DFT results

1. Ca5Cd3 in P4/mmm, No. 123: r2SCAN unscreened plasma energy of free electrons 4.80 eV, least unscreened plasma energy over polarisations 4.63 eV, lowest plasmon 8.64 eV, plasmonic quality −ε1/ε2 at 633 nm 2.6, sunlight absorbed by an opaque piece 28 %, daylight through a 10 nm film 62 %